First-principles data

A neutral Al monovacancy (VAl) (site 2 of 3) in CuAl$_{5}$ (space group P$\bar{3}$m1, no. 164) (24-atom host supercell) was studied in DFT (PBEsol), where its N(E) within ~0.4 eV of E$_{F}$ equals 0.365 states/eV per atom.
Within HSE12, a neutral Ni monovacancy (VNi) in Rh$_{3}$Ni$_{2}$ (space group I4/mmm, no. 139) (25-atom host supercell) (remark: doubtful: the cells may be in different spin or electronic states, so their differences needn't come from the stated change) is found to have a N(E) within ~0.4 eV of E$_{F}$ of 0.786 states/eV per atom.
Within HSE06 hybrid DFT, neutral antisite Pd on the Cu sublattice (PdCu) in Hf$_{4}$PdCu (space group Cmmm, no. 65) (36-atom host supercell) is found to have a N(E) within ~0.4 eV of E$_{F}$ of 0.506 states/eV per atom.
A Mo atom occupying an Ir lattice site (MoIr) (site 2 of 2) in TaIr (space group Pmma, no. 51) (1/12 substitution) was studied in r²SCAN+SOC (remark: doubtful: the cell, or its vacuum, may be too small for this result), where its N(E) within ~0.4 eV of E$_{F}$ equals 0.689 states/eV per atom.
Within MS-PBEl, Hf$_{3}$V$_{2}$Se$_{9}$Te (space group P3m1, no. 156) is found to have a N(E) within ~0.4 eV of E$_{F}$ of 0.303 states/eV per atom, a spin polarisation in the vicinity of the Fermi level of 61.37 % and a largest local spin magnetic moment μ$_{spin}$ of 1.500 μB.
PdAl2 (space group Fm-3m) was studied in HSEsol, where its N(E) within ~0.4 eV of E$_{F}$ equals 0.324 states/eV per atom.
Within DFT (PBEsol), TaW$_{2}$MoAs$_{6}$ (space group Cm, no. 8) is found to have a N(E) within ~0.4 eV of E$_{F}$ of 0.413 states/eV per atom.
Au substituting for Pt in ZrTi2PtSi4 (space group Pm) (1 in 4) was studied in r²SCAN-L, where its N(E) within ~0.4 eV of E$_{F}$ equals 0.569 states/eV per atom.
Within HLE17, a W atom occupying a Ti lattice site (WTi) in TiAg$_{4}$ (space group C2/m, no. 12) (1/6 substitution) is found to have a N(E) within ~0.4 eV of E$_{F}$ of 0.876 states/eV per atom.
Within r2SCAN meta-GGA, a Ni atom occupying a Rh lattice site (NiRh) in IrRhZnAl (space group F$\bar{4}$3m, no. 216) (1/8 substitution) is found to have a N(E) within ~0.4 eV of E$_{F}$ of 0.261 states/eV per atom.
V$_{3}$Te$_{2}$ (space group I4/mmm, no. 139) was studied in rVV10, where its N(E) within ~0.4 eV of E$_{F}$ equals 0.757 states/eV per atom.
Within HSE06 hybrid DFT, Hg substituting for Ga in ZrCu2Ga (space group Fm-3m) (1 in 8) is found to have a N(E) within ~0.4 eV of E$_{F}$ of 0.232 states/eV per atom.
Within HSE12s, HfZr5N3 (space group Cmmm) is found to have a N(E) within ~0.4 eV of E$_{F}$ of 0.369 states/eV per atom.
Within DFT-LDA, Sc4FeRuPd2 (space group P4/mmm) is found to have a N(E) within ~0.4 eV of E$_{F}$ of 0.478 states/eV per atom.
Within r2SCAN meta-GGA, neutral antisite Mn on the Mo sublattice (MnMo) (site 1 of 3) in Nb$_{6}$Mo$_{5}$Mn (space group Immm, no. 71) (24-atom host supercell) is found to have a N(E) within ~0.4 eV of E$_{F}$ of 0.657 states/eV per atom.
Within DFT-LDA, a Cd atom occupying an In lattice site (CdIn) (site 1 of 2) in In$_{3}$Te$_{4}$ (space group R$\bar{3}$m, no. 166) (1/12 substitution) (remark: doubtful) is found to have a N(E) within ~0.4 eV of E$_{F}$ of 0.279 states/eV per atom.